First-principles data

K4Al3Si3O12Cl in P-43n
functional: DFT-r2SCAN
m_e*: 0.53 m0

monoclinic La2AgS4 in P21/c
functional: DFT-r2SCAN
m_e*: 1.60 m0

monoclinic C8H7N3 in P21/c
functional: r2SCAN+rVV10
m_e*: 5.10 m0

trigonal SrMg2BiSb in P3m1
functional: r2SCAN+rVV10
m_e*: 0.32 m0

orthorhombic SrZrO3 in Cmcm
functional: DFT-r2SCAN
m_e*: 0.64 m0

trigonal ordered BiSeI0.5Cl0.5 in P3m1
functional: r2SCAN+rVV10
m_e*: 0.41 m0

orthorhombic TiNF in Pmmn
functional: r2SCAN+rVV10
m_e*: 0.76 m0

orthorhombic Rb2LiGaSb2 in Ibam
functional: r2SCAN+rVV10
m_e*: 0.75 m0